Simulation summary

WZnSrO5 (space group C2/c, #15) / r²SCAN+D3(BJ)-ATM / hole conductivity effective mass (directional harmonic mean) 1.054 m_0
ordered ZnSe0.8Te0.2 (space group I-4m2, #119), -2% biaxial strain parallel to (100) / PET-OMAD-S+D3(BJ) (machine-learned potential) / E_strain 6.568 meV per atom / average in-plane stress (tensile positive) -2.337 GPa